tetragonal WNiFe2 [P4/mmm] | PBEsol | E_mix (ref. Fe3W and Ni3W, both Pm-3m): -75.27 meV per atom
tetragonal W2Ni5Fe [I4/mmm] | HSE06 (remark: doubtful: it includes the strain energy of another functional's geometry) | E_mix (ref. Fe3W and Ni3W, both Pm-3m): 66.20 meV per atom